ordered Ba0.25Sr0.75Cu (P3m1, #156) | r2SCAN+rVV10 | formation energy -0.04 eV/atom
ScZrZn6 (P-6m2, #187) | DFT-r2SCAN | states at the Fermi level 0.34 per eV per atom
YInTe3 (Ama2, #40) | r2SCAN+rVV10 | mean electron effective mass 0.37 m_e
ABW-type CsAlSiO4 | DFT-r2SCAN | field gradient Vzz (Cs) 3.11 ×10²¹ V/m² | field gradient's asymmetry (Cs) 0.55 | quadrupole coupling size (Cs) 0.258 MHz | highest NQR line (Cs) 0.053 MHz | field gradient Vzz (Al) 0.22 ×10²¹ V/m² | field gradient's asymmetry (Al) 0.41